Computed values

## CaPdAlSi2 (space group I-4m2), (100) surface, 4.1 Å film
MACE-MPA-0 (machine-learned potential) results
surface energy: 1.05 J/m2

## orthorhombic Ag5Al (space group Cmmm), (010)-oriented surface, slab thickness = 6.0 Å
EAM (force field) results
surface energy: 0.96 J/m2

## rhombohedral CaPd2NiGa4 (space group R-3m), (10-10)-oriented surface, slab thickness = 6.0 Å
HISS results
remark: doubtful: it includes the strain energy of another functional's geometry
surface energy: 1.23 J/m2

## monoclinic PbS (space group P21/m), (010)-oriented surface, slab thickness = 6.0 Å
r2SCAN results
surface energy: 0.42 J/m2

## Hf6Sn2Ge (space group P-62m), (10-10) surface, 6.5 Å film
HSE06 results
remark: doubtful: it includes the strain energy of another functional's geometry
surface energy: 2.01 J/m2

## La3Rh2PtSn3 (space group P-62m), (10-10) surface, 6.5 Å film
PBEsol results
surface energy: 1.20 J/m2

## rhombohedral TiTaNb2C3 (space group R3m), (11-20)-oriented surface, slab thickness = 4.7 Å
r2SCAN results
surface energy: 3.37 J/m2

## In2HfO5 (space group Cmcm), (001) surface, 16.1 Å film
PBEsol results
surface energy: 1.10 J/m2

## orthorhombic Hf5C4N (space group Immm), (010)-oriented surface, slab thickness = 9.2 Å
PBEsol results
surface energy: 1.92 J/m2

## tetragonal CoNi2Cu (space group P4/mmm), (110)-oriented surface, slab thickness = 3.5 Å
HSE06 results
remark: doubtful: it includes the strain energy of another functional's geometry
surface energy: 1.57 J/m2

## Y3Ag2Si4 (space group C2/m), (010) surface, 4.2 Å film
PBEsol results
surface energy: 1.32 J/m2

## orthorhombic Ti7Rh (space group Immm), (100)-oriented surface, slab thickness = 4.6 Å
HSE06 results
remark: doubtful: it includes the strain energy of another functional's geometry
surface energy: 2.16 J/m2

## monoclinic BaVAs2O8 (space group C2/m), (100)-oriented surface, slab thickness = 12.3 Å
HSE06 results
remark: doubtful: it includes the strain energy of another functional's geometry
surface energy: 1.05 J/m2

## BeZnS2 (space group I-42d), (110) surface, 7.2 Å film
r2SCAN results
surface energy: 0.60 J/m2

## orthorhombic Y3GeTe2 (space group Immm), (100)-oriented surface, slab thickness = 6.3 Å
HISS results
remark: doubtful: it includes the strain energy of another functional's geometry
surface energy: 1.18 J/m2

## orthorhombic TaRhSi (space group Pnma), (100)-oriented surface, slab thickness = 9.5 Å
HSE06 results
remark: doubtful: it includes the strain energy of another functional's geometry
surface energy: 3.29 J/m2

## tetragonal NbNiGe (space group I4/mmm), (001)-oriented surface, slab thickness = 19.3 Å
optB86b-vdW results
remark: doubtful: it includes the strain energy of another functional's geometry
surface energy: 2.17 J/m2

## RuCuAl3 (space group I4mm), (110) surface, 4.4 Å film
PBEsol results
surface energy: 1.52 J/m2

## monoclinic In2GaAlSe6 (space group C2/c), (001)-oriented surface, slab thickness = 5.3 Å
PBEsol results
surface energy: 0.14 J/m2

## rhombohedral RhTeS2 (space group R-3m), (10-10)-oriented surface, slab thickness = 10.2 Å
r2SCAN results
surface energy: 0.79 J/m2

## tetragonal ZrTa2Nb3 (space group P4/mmm), (110)-oriented surface, slab thickness = 9.3 Å
AM05 results
remark: doubtful: it includes the strain energy of another functional's geometry
surface energy: 2.32 J/m2

## BaCaCdAs2 (space group Cmc21), (110) surface, 8.6 Å film
HSE06 results
surface energy: 0.83 J/m2

## orthorhombic GaInAs2 (space group Pmc21), (110)-oriented surface, slab thickness = 10.7 Å
PBEsol results
surface energy: 0.50 J/m2

## hexagonal BaMgCu2 (space group P63/mmc), (11-20)-oriented surface, slab thickness = 9.0 Å
PET-MAD-S 1.6 (machine-learned potential) results
surface energy: 0.70 J/m2